Computed values

Q: What does r²SCAN+rVV10 give for cation-codoped polar orthorhombic ZrO$_{2}$ containing Ba (3.12% of cation sites) and W (3.12% of cation sites) (fully relaxed, one Zr$_{30}$BaWO$_{64}$ special quasirandom structure (SQS), single-domain, x_1 along the long axis and x_3 along P, with P referenced to fluorite) (remark: not checked against measurements)?
A: The piezoelectric constant d33,f of a clamped film (along c) is -6.35 pm/V.